Calculated properties

a perfect crystal of bcc Mo (T = 0 K, pulled ⊥ (111), fixed transverse lattice, no shear, minimal cell (no slip possible), σ > 0 in tension) was studied in RPBE, where its normal stress σn (ε = 32.25%) equals 40.2 GPa, its normal stress σn (ε = 33%) equals 40.2 GPa, its normal stress σn (ε = 36%) equals 39.9 GPa and its normal stress σn (ε = 39%) equals 39.8 GPa.